Simulation summary

Cs₂AgYCl₆ (space group Fm3̄m), uniaxially strained by +1.5% along [001] | GGA-PBEsol | density ρ: 3.780 g cm⁻³ | ⟨d_NN⟩: 2.835 Å | minimum distance from Cl to its nearest neighbors: 2.604 Å | longest Cl–X distance (X = first-shell neighbor): 2.748 Å | average transverse strain: -0.458 %
C (carbon) (space group Fd3̄m), uniaxially strained by -3% along [001] | LDA | min. optical phonon freq. at Γ (imag. as negative): 1346 cm-1